Computed values

* SnGe3Si2Sb8 (Pm): PBEsol average distance from the Sb site to its first coordination shell 2.680 Å
* Sb4PO4I (C2/m, monoclinic): r2SCAN average distance from the Sb site to its first coordination shell 2.249 Å
* In2Au3Pd2Sb3 (P2/m, monoclinic): PBEsol average distance from the Sb site to its first coordination shell 3.058 Å
* In2AlBSb4 (Cm): r2SCAN (remark: doubtful: the result may have an error that comes from the set-up or the analysis) average distance from the Sb site to its first coordination shell 2.568 Å
* Li2H2SbCl (Pm, monoclinic): PBE average distance from the Sb site to its first coordination shell 1.729 Å